Simulation summary

ScAu$_{5}$ (P4/mmm) by vdW-DF (remark: doubtful: it relaxed to a cell whose proportions differ from the given one's by over 8%) => ΔH$_{f}$ -0.38 eV per atom
La2Rh2AlSi (P4mm) by TM => ΔH$_{f}$ -0.87 eV per atom